DFT results

PBEsol+DMFT gives the (10-10) facet of Ti2NiAl3 in P63/mmc (t_film = 8.8 Å) a highest long-lived on-site d-electron moment in the paramagnetic (PM) phase of 0.440 Bohr magnetons, a max. d-shell μ_inst of 1.710 Bohr magnetons and a QP mass enhancement of 1.333.
PBEsol+DMFT predicts that Rh3Cu3S8 in R-3m has a highest long-lived on-site d-electron moment in the paramagnetic (PM) phase of 0.070 Bohr magnetons and a max. d-shell μ_inst of 1.207 Bohr magnetons.